- Zn4Te3Se in P-43m: r²SCAN+rVV10 bulk modulus 55 GPa
- Sr2Co3O8 in R-3m: r2SCAN meta-GGA energy of formation -1.74 eV/atom
- PbZn16Si7O40 in Cm: r2SCAN meta-GGA shear modulus 28 GPa, Young's modulus 77 GPa
- CuI3 in P-1: r²SCAN+rVV10 density 5.45 g/cm³, cohesive energy 2.21 eV/atom
- Cs2Pd3Se4 in Fmmm: r²SCAN+rVV10 density 5.89 g/cm³, energy above competing phases -77 meV/atom, cohesive energy 3.71 eV/atom
- Sr2CaTi3O9 in P4/mmm: r2SCAN meta-GGA net moment 0.00 μB/atom
- Ti3Nb2Ge3 in P63/mcm: r²SCAN+rVV10 bulk modulus 152 GPa
- SrPd6Ga4(30-31) in P-6m2: r2SCAN meta-GGA surface energy 1.26 J/m2
- Gd2GeO5 in P21/c: r2SCAN meta-GGA (remark: the magnetic order is undecided) largest atomic moment 6.86 μB, magnetisation 0.00 T, lead of parallel spins over the best other order -2 meV per magnetic atom
- Mg3ZnSe4(010) in Pmn21: r2SCAN meta-GGA (remark: on (010), next to Mg and Se) barrier to splitting gaseous H2 in r2SCAN 1.154 eV, barrier to splitting adsorbed H2 in r2SCAN 1.30 eV, transition-state energy for splitting H2 in r2SCAN 1.15 eV, energy of H2's fragments side by side in r2SCAN 1.13 eV
- Pa2PtAl3(10-10) in P63/mmc: r2SCAN meta-GGA work function 3.24 eV
- Pt2Mo-type MoNi2, hydrogen at an interstitial site (H_i): r2SCAN meta-GGA binding energy of one added H atom -0.17 eV, volume that one added H atom takes up 2.3 Å³, change of the cell's net moment with one H atom added 0.00 μB
- La3As4 in I-43d: r2SCAN meta-GGA volume 26.7 Å³/atom
- AsN9 in P21/c: r2SCAN meta-GGA calculated band gap 3.68 eV
- BeZnSn2As4(112) in I-4: r²SCAN+rVV10 (remark: may be polar) surface energy 0.96 J/m2
- manganochromite (MnCr2O4): r²SCAN+rVV10 energy of formation -2.39 eV/atom
- Ca4ZrN4 in P-1: HSE06 hybrid DFT volume 16.9 Å³/atom
- ScRh4Si2 in Pnma, (102) surface: r2SCAN meta-GGA work function 3.94 eV
- K3Ca2SbO6 in C2/m: r²SCAN+rVV10 density 3.85 g/cm³, energy above competing phases -40 meV/atom, cohesive energy 4.58 eV/atom
- Zr5InPb3 in P63/mcm: r2SCAN meta-GGA volume 22.9 Å³/atom
- Cd2SnSe4(110) in I-4: r²SCAN+rVV10 surface energy 0.69 J/m2
- 3C-SiC in F-43m: HSEsol calculated least direct gap 5.70 eV, density 3.27 g/cm³, energy above competing phases -311 meV/atom; vs experiment: smallest direct gap = 6.0 eV (cubic, 300 K), density = 3.21 g/cm³ (β, cubic, theoretical)
- ZnBe3Te4 in I-42m: r2SCAN meta-GGA shear modulus 37 GPa, Young's modulus 91 GPa
- YIr3B2 in P6/mmm: DFT-LDA mean surface energy of the equilibrium shape 2.34 J/m², share of the equilibrium shape on its main form of face 30 %, flatness of the equilibrium shape 1.123, elongation of the equilibrium shape 1, sphericity of the equilibrium shape 0.96, formation energy of a 5 nm particle -0.467 eV per atom
- Ba3In(BO3)3 in R-3: r2SCAN meta-GGA bulk modulus 87 GPa
- ZrTi4N(001) in C2/c: r2SCAN meta-GGA work function 3.14 eV
- Fe3Ni4 in I4/mmm: r2SCAN meta-GGA density 8.53 g/cm³, energy above competing phases 84 meV/atom, cohesive energy 4.69 eV/atom, states at Fermi level 0.75 per eV per atom
- C14 Laves phase BaMg2: r2SCAN meta-GGA net moment 0.00 μB/atom
- Pt6B in C2/c: r2SCAN meta-GGA energy of formation -0.10 eV/atom
- CuAu-ordered GaAlAs2 in P-4m2, (100) surface, against: water: r²SCAN+rVV10 semilocal ionisation energy 5.38 eV, semilocal electron affinity 3.90 eV
- NaSr7Mg16O24 in Cm: PBE0 calculated band gap 1.78 eV
- Ag2MoO4 in P-1: the study of doping limits (r²SCAN, against HSE06's band edges) n-type doping limit below the conduction-band bottom 1.00 eV, p-type doping limit above the valence-band top 0.96 eV